r2SCAN gives an O atom (bonded to 1 In, 1 Ga and 1 Zn; 2.85 Å from the defect) at an O vacancy holding one H (charge +1; as H on metal; the missing O was bonded to 2 In and 1 Ga; nearest metals In at 1.9 Å, In at 2.1 Å, Ga at 2.8 Å, Zn at 3.3 Å and Ga at 3.4 Å) in amorphous In-Ga-Zn-O (In:Ga:Zn = 1:3:2) (remark: not checked against measurements; a learned potential made the glass; without the cell's charged background, about 0.2 eV higher per unit of positive charge; with the core hole its sign may differ) an initial-state oxygen 1s core-electron binding energy minus its mean value in the film without defects of 0.07 eV and an initial-state O 1s core-level binding energy shift relative to the same atom in the defect-free structure of 0.12 eV.